We ran AM05 on cubic Co$_{3}$InN (#221) and found that its computed bandgap energy is 0.00 eV.